DFT results

We ran rev-vdW-DF2 on layer of I adatoms on the Al-terminated (10-11) surface of Ni2Al3 (supercell area of 1.21 nm²) (remark: not checked against measurements) and found that its adlayer formation energy per adsorbate at 0.8/nm², with gas-phase I2 as the reference state is -2.24 eV, its adlayer formation energy per adsorbate at 1.7/nm², with gas-phase I2 as the reference state is -2.25 eV, its adlayer formation energy per adsorbate at 2.5/nm², with gas-phase I2 as the reference state is -2.19 eV, its adlayer formation energy per adsorbate at 3.3/nm², with gas-phase I2 as the reference state is -2.15 eV, its adlayer formation energy per adsorbate at 4.1/nm², with gas-phase I2 as the reference state is -2.09 eV and its adlayer formation energy per adsorbate at 5.0/nm², with gas-phase I2 as the reference state is -1.99 eV.
When hydrogen atoms inserted at random interstitial positions in W in Im-3m (N_defects/N_sites = 12.0/100, static ions, directional average) is calculated with PBEsol + Kubo-Greenwood (remark: not checked against measurements), the ρ_res is 8.6 uOhm cm and the residual electrical resistivity normalized by defect concentration is 0.72 μΩ cm per % of sites.
When the gas-phase protolysis AlCl3 + (CH3)3CNH2 → Al((CH3)3CNH)Cl2 + HCl is calculated with collision-limit rate theory on ωB97M-V//ωB97X-D3(BJ) (remark: this method missed its lab check on rates; no saddle was found, and the real rate may be far lower; the pair may be trapped as a complex), the upper-bound log₁₀[k∞(100 °C)/(cm³ molec⁻¹ s⁻¹)] is -17.8, the upper-bound log₁₀[k∞(200 °C)/(cm³ molec⁻¹ s⁻¹)] is -16.3, the upper-bound log₁₀[k∞(300 °C)/(cm³ molec⁻¹ s⁻¹)] is -15.3 and the upper-bound log₁₀[k∞(400 °C)/(cm³ molec⁻¹ s⁻¹)] is -14.6.
When the etch step *Al + *NH + HCl(g) + H2O(g) → *Al-Cl + *NH-H + H2O(g) (HCl splitting its H-Cl bond over Al and NH, with H2O as the proton's relay) on AlN(10-10) surface passivated with one fluorine atom on every top-layer aluminum and one hydrogen atom on every top-layer nitrogen (cell area 0.93 nm²) is calculated with rev-vdW-DF2//r2SCAN+rVV10 (remark: not checked against measurements), the energy change on co-adsorbing the two unreacted molecules (negative means bound) is -0.98 eV, the reaction energy from separated reactants to separated products is 1.64 eV and the reaction energy before product desorption (relative to isolated reactants) is 1.05 eV.
We ran r2SCAN ΔSCF on r2SCAN+rVV10 geometries on a surface Ti atom (bonded to 5 O, and to Cl of the adsorbate; 0.7 Å below the adsorbate-free surface's top heavy atom; one of 3 alike) beside the adsorbed product of the step HfCl4 → HfCl3* + Cl* on bare anatase TiO2(101) (coverage 0.86 per nm²) (remark: its lab check passed, but had no case like this; the product may have lower forms; less sure for a transition metal in a compound) and found that its Ti 2p3/2 XPS shift due to initial-state effects, measured from the substrate's own peak is -0.04 eV.
We ran HSE06 on substitutional Co on the In site in bixbyite In2O3 (charge +1, spin 1/2, on the In site with 6 O at a mean 2.18 Å, about S6 symmetry, nucleus: In with 6 O at 2.17 to 2.21 Å, 5.07 Å from the atom with the most spin, mean of 6 alike) (remark: the isotropic part lacks core polarization) and found that its A_iso(¹¹⁵In) is 2.48 MHz and its anisotropic ¹¹⁵In hyperfine interaction constant b (A∥ = a + 2b) is 0.14 MHz.
We ran scalar-relativistic ωB97M-V on an isolated system of one neutral sulfur atom and one neutral indium atom (lowest-energy state found, with respect to the isolated atoms) (remark: not checked against measurements) and found that its interatomic potential at 0.25 Å is 8330.6 eV, its interatomic potential at 0.3 Å is 5558.7 eV, its interatomic potential at 0.35 Å is 3836.3 eV, its interatomic potential at 0.4 Å is 2687.9 eV, its interatomic potential at 0.5 Å is 1435.9 eV and its interatomic potential at 0.6 Å is 843.2 eV.
When GaMe3 adsorbed on bare α-Al2O3(0001) (coverage 0.73 per nm², reacted: split into GaCH3 (on O) and 2 × CH3 (on Al), 2 Ga-C bonds opened) is calculated with r2SCAN+rVV10 (remark: not checked against measurements; other products may be lower), the energy of reactive adsorption from the gas phase, negative for exothermic adsorption is -3.02 eV.
We ran optB88-vdW//rev-vdW-DF2 on the reaction Me-amd* + O* → CH3NC(CH3)NCH2* + OH* on Ru(10-15) (Me-amd: N,N'-dimethylacetamidinate) (remark: the same calculation in rev-vdW-DF2 missed its lab check) and found that its ETS − EIS, with the reactants adsorbed separately as the initial state is 1.71 eV.
When the reaction MoCl5 → MoCl4* + Cl* at a full inhibitor layer of pentanenitrile (bound by BuCN → C5H8N* + ½ H2; 2.6 per nm²), less one molecule per cell, on bare (110) face of molybdenum (surface cell area 1.54 nm²) is calculated with rev-vdW-DF2//r2SCAN+rVV10 (remark: not checked against measurements), the transition-state energy relative to the separated reactants is -5.36 eV, the reaction barrier from the adsorbed state is 0.18 eV and the reaction energy from the separated reactants to the adsorbed products is -5.68 eV.
We ran r2SCAN+rVV10 on a surface Ru atom (bonded to 6 Al and 4 Ru, and to C of the adsorbate; 0.1 Å above the adsorbate-free surface's top heavy atom) beside intact adsorbed CO on bare RuAl(110) (coverage 1.00 per nm²) and found that its shortest Ru–Al bond length is 2.57 Å, its largest bonded Ru–Al distance is 2.69 Å, its shortest Ru–Ru bond length is 3.01 Å, its longest Ru–Ru bond is 3.06 Å and its Ru–C bond length to the adsorbate is 1.87 Å.
We ran ωB97X-D3(BJ) on gaseous GaMe(OtBu)⁺ (singlet, cation of: (tert-butoxo)(methyl)gallium) and found that its Hirshfeld charge on Ga is 0.84 e, its net Hirshfeld charge on the Me ligand is 0.10 e and its Hirshfeld charge on the tert-butoxide ligand is 0.06 e.
When CCCHCCO on Cu(111) is calculated with rev-vdW-DF2, the Bader net charge Q_ads is -0.73 e, the work function change upon adsorption at one adsorbate per 0.9 nm² is -0.37 eV and the highest adsorbate normal-mode frequency (harmonic approximation) is 3031 cm⁻¹.
When P on C's site in C in Fd-3m is calculated with r2SCAN, the N_unpaired (q = +1) is 0.0 and the N_unpaired (q = 0) is 1.
We ran HSE06 on a defect pair of substitutional Sn on the In site and an In vacancy in InGaZnO4 in P2/m (Ga and Zn ordered in rows, charge -1, spin 1/2, on the In site with 6 O at a mean 2.19 Å and the In site with 6 O at a mean 2.19 Å, about C1 symmetry, nucleus: Ga with 5 O at 1.87 to 2.16 Å, 4.8 Å from the atom with the most spin) (remark: the isotropic part lacks core polarization) and found that its principal value of A(⁶⁹Ga) closest to zero is -2.68 MHz, its gallium-69 hyperfine parameter along the principal axis of second-strongest coupling is -3.28 MHz and its ⁶⁹Ga A-tensor eigenvalue of largest magnitude is -3.34 MHz.
When a Zn atom (neighbours O at 1.94, 1.94 and 1.98 Å; H at 1.62 Å; nearest metal Zn at 2.88 Å; 1.62 Å from the defect) at interstitial H (charge -1; as H on metal; nearest metals Zn at 1.6 Å, Ga at 1.9 Å, Zn at 2.3 Å, Ga at 2.8 Å and Ga at 3.0 Å) in amorphous indium gallium zinc oxide with an atomic ratio of In:Ga:Zn = 2:3:1 is calculated with r2SCAN (remark: such values missed their lab check; a learned potential made the glass; usually not the lowest form at this charge; the sign means little, as η is near 1), the ⁶⁷Zn quadrupole coupling C_Q (eQV_zz/h) is -7.8 MHz and the quadrupolar asymmetry is 0.99.